First-principles data

When LiNaBi2Te4 (P2/m, No. 10) is calculated with DFT-PBEsol, the Θ_D (elastic) is 176.7 K.

We ran MACE-MPA-0 (machine-learned potential) on HfAuB4 (P6/mmm, No. 191) and found that its enthalpy of formation is -0.2 eV/atom.

When BaPdBi2 (Cmcm) (on the lattice of BaPdSb2) is calculated with TM, the calculated band gap is 0.0 eV.

When CuGePS (R3m) (+3% shear strain between [0001] and [1-100]) is calculated with DFT (r2SCAN), the mean distance to the closest neighbouring atom is 2.215 Å, the distance from sulfur to the closest atom in its first coordination shell is 2.210 Å and the longest S bond length in the first coordination shell is 2.293 Å.